vitreous InGaZnO₄, reaction In-O + H2 → In-H + H-O of one molecule with one In-O bond, at one 2.09 Å bond picked for a low transition state, with the attacked In bonded to 5 O, and the leaving O to 1 Zn and 2 In at angles of 93° and 132° to the bond, in the product; r2SCAN+rVV10 (remark: a learned potential made the glass; other bonds change too; reducing the cations instead may be far more favourable); internuclear distance r between the attacked indium and the leaving oxygen 3.40 Å; distance of the molecule's attacking hydrogen atom from the attacked indium atom 1.80 Å; interatomic distance between the reacting molecule's attacking H and the migrating H 1.39 Å; separation between the departing oxygen and the hydrogen being transferred 1.00 Å